Calculated properties

Task: estimate the one-shot HSE06 on r2SCAN+rVV10 orbitals and geometries result for a freestanding (011)-oriented HfO$_{2}$ thin film 12 cation layers thick, cut from the ferroelectric orthorhombic Pca2_1 phase (P ∥ c, F⁻(ads) on the P+ face and substitutional F_O on the P− face, 1 of each per 37 Å² cell) (remark: not checked against measurements).
Answer: surface energy (mean of both faces, relative to the crystal and free HF and H2O at 0 K) 0.92 J/m2, energy relative to the bulk monoclinic (P21/c) phase and free HF and H2O at 0 K 248.7 meV per cation, energy of the crystal that it was cut from relative to the bulk monoclinic (P21/c) phase 71.9 meV per cation, energy change from the bare film (per pair of charges put on the faces, taking up HF and giving off H2O, negative if favorable) -4.824 eV and change in ionisation energy from the bare film (from the bulk band edge, mean of both faces) 0.98 eV